First-principles data

hafnium lead carbide (Hf15Pb6C10) in P-3m1, (0001) facet by r²SCAN (remark: on (0001), next to Pb) => r2SCAN H2O* dissociation barrier 2.04 eV, ΔE‡_diss from H2O(g) (r²SCAN) 1.94 eV, H2O dissociated-state energy with the fragments next to each other (r2SCAN meta-GGA) 1.67 eV, r2SCAN TS energy for H2O dissociation relative to the gas-phase molecule and clean surface 1.94 eV
W6GeSi in Pmma, (001) facet by r²SCAN (remark: on (001), O next to Si, H to Ge) => r2SCAN H2O* dissociation barrier 0.38 eV, r2SCAN TS energy for H2O dissociation relative to the gas-phase molecule and clean surface 0 eV, H2O dissociated-state energy with the fragments next to each other (r2SCAN meta-GGA) -1.22 eV
NiPt in R-3m, (0001) surface by r²SCAN (remark: on the Ni side of (0001), next to Ni) => r2SCAN H2O* dissociation barrier 0.47 eV, r2SCAN TS energy for H2O dissociation relative to the gas-phase molecule and clean surface -0.2 eV, H2O dissociated-state energy with the fragments next to each other (r2SCAN meta-GGA) -2.15 eV
Ta2WAu in P4/mmm, (001) surface by r²SCAN (remark: on the Ta side of (001), O nearest to Ta, H to W) => r2SCAN H2O* dissociation barrier 0.23 eV, r2SCAN TS energy for H2O dissociation relative to the gas-phase molecule and clean surface -0.56 eV
Pd6AuHg intermetallic in C2/m, (112) facet by r²SCAN (remark: on (112), nearest to Pd) => r2SCAN H2O* dissociation barrier 1.14 eV, ΔE‡_diss from H2O(g) (r²SCAN) 0.71 eV, H2O dissociated-state energy with the fragments next to each other (r2SCAN meta-GGA) 0.35 eV, r2SCAN TS energy for H2O dissociation relative to the gas-phase molecule and clean surface 0.71 eV
Ni3Cu2 intermetallic in I4/mmm, (001) facet by r²SCAN (remark: on (001), next to Cu) => r2SCAN H2O* dissociation barrier 0.95 eV, ΔE‡_diss from H2O(g) (r²SCAN) 0.65 eV, H2O dissociated-state energy with the fragments next to each other (r2SCAN meta-GGA) -0.22 eV, r2SCAN TS energy for H2O dissociation relative to the gas-phase molecule and clean surface 0.65 eV
rock-salt manganese mononitride, (100) facet by r²SCAN (remark: on (100), O next to Mn, H to Mn and N) => r2SCAN H2O* dissociation barrier 0.53 eV, ΔE‡_diss from H2O(g) (r²SCAN) 0.16 eV, r2SCAN TS energy for H2O dissociation relative to the gas-phase molecule and clean surface 0.16 eV
Ni3PtN in Pm-3m, (111) surface by r²SCAN (remark: on (111), nearest to Ni) => r2SCAN H2O* dissociation barrier 0.56 eV, r2SCAN TS energy for H2O dissociation relative to the gas-phase molecule and clean surface -0.03 eV
iron cobalt nickel boride (Fe3Co14Ni6B6) in R-3m, (0001) facet by r²SCAN (remark: on (0001), O next to Co, H to Co and Fe) => r2SCAN H2O* dissociation barrier 0.70 eV, r2SCAN TS energy for H2O dissociation relative to the gas-phase molecule and clean surface -0.01 eV
D0c Pt3Al, (101) facet by r²SCAN (remark: on (101), nearest to Al and Pt) => r2SCAN H2O* dissociation barrier 0.42 eV, H2O dissociated-state energy with the fragments next to each other (r2SCAN meta-GGA) -0.71 eV, r2SCAN TS energy for H2O dissociation relative to the gas-phase molecule and clean surface -0.2 eV